compound; space group; case; theory; remark; result
MoVN₂; #166; -; PBEsol; -; "electronic density of states near the Fermi level (within about 0.2 eV) 0.795 states/eV per atom; average electron speed at the Fermi level 4.176 10⁵ m/s"
HfTiPb₂O₆; #25; -; PBE; -; computed band gap 2.3 eV
Au₂K₂I₃Cl₃; #42; -; PBE; -; electron effective mass 0.20 m_e
NbO2; -; sheet, +1.6% uniaxial strain along a shortest lattice vector; rev-vdW-DF2; doubtful: the cells may differ in a second way, such as a distortion that only some of them made, so their differences needn't come from the stated change; work function Φ 7.7 eV
ScTiInC; P-6m2; -; r²SCAN; -; electronic density of states near the Fermi level (within about 0.2 eV) 0.547 states/eV per atom
SnCuNa; #194; -; RPBE; -; electronic density of states near the Fermi level (within about 0.2 eV) 0.374 states/eV per atom
Al₄GaIn₂P₇; #44; (001)-plane biaxial strain: -1%; PBE; -; "a 3.937 angstrom; lattice parameter b 27.58 angstrom; lattice parameter c 5.690 angstrom; D_calc 3.355 g/cm3; average nearest-neighbor distance 2.399 angstrom; minimum first-shell distance around In 2.529 angstrom"
SbTaBr₈; #10; -; LDA; doubtful; hole effective mass m_h* harmonically averaged over directions 0.837 m_e